With rVV10, we obtain for ScBN$_{2}$ (Cm, no. 8) a calculated density of 3.541 g/cm^3, an average nearest-neighbour interatomic distance of 1.716 Å, a cell parameter a of 24.46 Å, a b-axis length of 2.836 Å, a c-axis length of 4.537 Å and an interaxial angle β in the conventional cell of 92.65 deg.
Calculations on KRbFBr (Pmmm, no. 47) (1 GPa) with HSE06@PBE yield a calculated minimum direct energy gap of 5.894 eV.